orthorhombic copper aluminum tin sulfide CuAlSnS$_4$ (space group Imma), gap: HSE06, wavelength: 589, thickness: 500
functional: r²SCAN with independent particles and HSE06's gap, at long wavelengths
static refractive index in the independent-particle approximation: 2.74
static birefringence Δn (IPA): 0.095

trirutile Cr$_2$WO$_6$
functional: Meep, on r²SCAN+U with the gap of HSE06
extinction ratio of the wire-grid polariser at a wavelength of 248 nm: 17.7 dB
wire-grid polarizer transmittance at 248 nm: 56 %

monoclinic mercury indium telluride Hg$_4$In$_5$Te (space group C2/m)
functional: r²SCAN+rVV10, from the Fermi surface
average plasma frequency: 6.17 eV

Cs3IO5 (space group Cmcm), (101) surface
functional: r2SCAN
surface energy: 0.32 J/m2

orthorhombic gold tin oxide Au$_2$SnO$_3$ (space group P2$_1$2$_1$2$_1$)
functional: G0W0 with spin-orbit coupling
theoretical band gap: 1.26 eV

hexagonal lithium nickel silicide Li$_2$Ni$_{12}$Si$_7$ (space group P-6)
functional: r2SCAN
crystallographic density D$_x$: 6.12 g cm⁻³
energy above the convex hull of competing phases: 16 meV per atom
cohesive energy of the solid: 4.85 eV/atom
N(E$_F$): 0.38 per eV per atom

orthorhombic manganese cobalt germanide MnCo$_3$Ge$_2$ (space group Pmma)
functional: r2SCAN
net spin moment: 0.51 μB per atom

tetragonal Ca-Pr compound CaPr$_2$(110) surface (space group I4/mmm)
functional: r2SCAN
workfunction: 2.80 eV